DFT results

According to RPBE on rev-vdW-DF2 geometries, individual Hf atom on a free-standing 1H-TaS2 membrane with a single-atom Ta vacancy (remark: not checked against measurements; a trap on the path costs more to leave; leaving the opening costs more) has a penetration barrier through the sheet from the landing site of 0.03 eV.